Simulation summary

Compound  Case  Method  Magnetisation integrated within the F's atomic spheres at t = 5.21 fs [μB]  Magnetisation integrated within the F's atomic spheres at t = 10.69 fs [μB]  Magnetisation integrated within the F's atomic spheres at t = 15.65 fs [μB]  Magnetisation integrated within the F's atomic spheres at t = 22.46 fs [μB]  Magnetisation integrated within the F's atomic spheres at t = 30.44 fs [μB]  Magnetisation integrated within the F's atomic spheres at t = 37.9 fs [μB]
initially bare TiN(100), then modified (N replaced by 3 F: 5.6 per nm²)  recoil ejection of F from the surface, kick along the outward normal to the F atom, which has 3 F-Ti bonds to the surface and lies 2.81 Å below the highest atom, 0.71 nm² cell at 0 K, one trajectory after a recoil of 10.77 eV  r2SCAN molecular dynamics  0.00  0.00  0.00  0.00  0.00  0.00